Computed values

* PdSiS4 [C2/m]: r2SCAN+D3(BJ) E_f -0.6 eV per atom